Compound & System & Method & Remark & Result \\
\hline
the gas-phase dissociative electron attachment e⁻ + HfCl3(NEt2) → HfCl2(NEt2)⁻ + Cl & - & PBE0-D3(BJ)//ωB97X-D3(BJ) & not checked against measurements & thermochemical threshold at 0 K 4.57 eV \\
dried amorphous SiO2, with strained, exposed Si and 1.4 free OH per nm² & C atom (bonded to H, C and N; one of 2 alike) of intact adsorbed 1,3-dimethylimidazol-2-ylidene, coverage 0.69 per nm² & PBEsol ΔSCF on r2SCAN+rVV10 geometries & not checked against measurements; one small patch, and a learned potential made the glass; the surface is metastable, as it has a lower form & core-level C 1s binding-energy shift (relative to C bonded to H, C and N in gaseous IMe) 1.39 eV \\